Compound & Symmetry & System & Method & Remark & Result \\
\hline
(11$\bar{2}$0)-oriented ZnGePAs surface & R3m & slab thickness = 7.8 Å & DFT (LDA) & doubtful: it includes the strain energy of another functional's geometry & surface energy σ 0.81 J/m2 \\
(10$\bar{1}$0)-oriented C14 CaMg$_{2}$ surface & - & slab thickness = 5.4 Å & DFT (r2SCAN) & - & density of states within about 0.2 eV of the Fermi energy 0.763 states/eV per atom \\